compound, symmetry, system, method, result
PtSnO4, C2/m, temperature: 300, "Boltzmann equation in PET-MAD, on a structure that the potential relaxed and DFT didn't", "relative coherence contribution to the lattice thermal conductivity at room temperature (BTE, machine-learned potential) 0.00 %; relative contribution of four-phonon processes to the scattering of heat-carrying modes at room temperature, from the Boltzmann transport equation with a machine-learned potential 6.0 %; phonon MFP at 50% of cumulative κL at room temperature from the Boltzmann transport equation with an MLIP 134.5 nm; κph(300 K) along a from Boltzmann transport with a machine-learned force field 10.29 W/mK; κph,b (300 K, MLIP + BTE) 53.92 W/mK; κph ∥ c (300 K, BTE, ML potential) 17.26 W/mK"
ScAl7As, P4/nmm, NSP calculation, DFT (r2SCAN), cell volume per atom 17.5 Å³ per atom